| Compound | Space group | System | Functional | Result |
|---|---|---|---|---|
| Hf7 Pd16 Rh1 Sn8 | Fm-3m | - | r²SCAN | net spin moment 0.00 Bohr magnetons per atom |
| Ga2 S2 Te1 | I4_1md | start: r²SCAN | G0W0@r2SCAN | lowest direct Eg^QP (G0W0 from r2SCAN) 3.65 eV; difference between the direct and fundamental band gaps (G0W0 from r2SCAN) 0.12 eV |